{"compound": "ligand-exchange intermediate for RhCl3(g) + BBr3(g) → RhBrCl2(g) + BBr2Cl(g)", "system": "singlet, with both the old and the new bonds", "method": "ωB97X-D3(BJ)", "Rh-Cl distance (bond that the reaction breaks) [Å]": 2.49, "Rh-Cl Mayer bond order (bond that the reaction breaks)": 0.43, "B-Br distance (bond that the reaction breaks) [Å]": 2.12, "B-Br Mayer bond order (bond that the reaction breaks)": 0.78, "Rh-Br distance (bond that the reaction forms) [Å]": 2.36, "Rh-Br Mayer bond order (bond that the reaction forms)": 0.87}